Calculated properties

TlCrO4Cl [P4/n] by r2SCAN+U -> net magnetic moment μ 0.00 μB per atom
Ga5As3S3 [#25] by r2SCAN+rVV10 -> net magnetic moment μ 0.00 μB per atom
In4Sb3Se [#121] by r2SCAN+rVV10 -> V/N 34.5 Å³/atom
Li3CuGa4Si8O24 [P1] by DFT-r2SCAN -> G 69 GPa, elastic modulus 172 GPa
lithium vanadium oxide Li3VO4 [#121], neutral O vacancy (Vac_O), in the oxygen-rich limit by r2SCAN+rVV10 -> defect formation energy 5.81 eV
P4O6 [#11] by r2SCAN+rVV10 -> net magnetic moment μ 0.00 μB per atom
Ag4Zn3 intermetallic [#139], (107) slab by DFT-r2SCAN -> r2SCAN E_ad(OH) -0.39 eV, r2SCAN E_ad(OOH) 3.21 eV, r²SCAN relative adsorption energy ΔΔE_ads(OH − OOH) -3.6 eV
copper gold iodide Cu3AuI4 [#215] by HSE06 with spin-orbit coupling -> theoretical band gap 1.79 eV
lanthanum platinum oxide La4Pt6O19 [#164] by DFT-r2SCAN -> bulk modulus 132 GPa
PbO [P63mc] by DFT-r2SCAN -> calculated density 8.60 g/cm³, energy above the convex hull of competing phases 271 meV per atom, cohesive energy per atom 3.81 eV/atom; vs measured: PbO (phase not stated): density = 9.53 g/cm³ (specific gravity; yellow lead oxide, sold as litharge), cohesive energy = 662 kJ/mol (heats of formation)
Gd3H2C3O11 [#143] by DFT-HSE06 -> theoretical band gap 5.96 eV
lithium magnesium tin phosphide Li2Mg3SnP4 [#121] by DFT-r2SCAN -> G 35 GPa, elastic modulus 87 GPa
calcium lead tungsten oxide CaPb3W4O16 [#81], (101) slab by DFT-r2SCAN -> γ_surf 0.40 J/m²
CaFe2O4-type BaGd2O4 by DFT-r2SCAN -> maximum local moment m_max 6.85 Bohr magnetons, saturation magnetization 0.00 T, min(E_non-FM) − E_FM -3 meV per magnetic atom
LiMgNi3Al2 intermetallic [#107] by DFT-r2SCAN -> net magnetic moment μ 0.00 μB per atom
thallium palladium selenide TlPdSe2 [#63] by DFT-r2SCAN -> V/N 26.2 Å³/atom
tau-Co21Al2B6 by DFT-r2SCAN -> bulk modulus 231 GPa
Co2Ni8Ge [C2/m] by DFT-r2SCAN -> maximum local moment m_max 2.03 Bohr magnetons, saturation magnetization 0.81 T, spin polarization ratio at the Fermi energy (absolute value) 62 %, min(E_non-FM) − E_FM 12 meV per magnetic atom
lithium zirconium nitride Li28Zr17N32 [#8] by DFT-r2SCAN -> net magnetic moment μ 0.00 μB per atom
Ru3IrZnGa3 [R-3m] by DFT-r2SCAN -> V/N 13.5 Å³/atom
Mg3In2AlP3Se2S [#26] by derived from a search for surface states (r2SCAN+rVV10) -> surface band gap as a percentage of the bulk gap at the semi-local level 100 %
In7AsP6 [#36], H interstitial (H_i) by the study of a defect (r2SCAN+rVV10, against HSE06's band edges) -> E_f(defect) at E_F = (E_V + E_C)/2 for the most favorable chemical potentials 1.63 eV
Ga7TcSi8O28 [#1] by DFT-r2SCAN -> formation enthalpy -2.43 eV/atom
KLiCuTaS4 [#40] by DFT-r2SCAN -> bulk modulus 18 GPa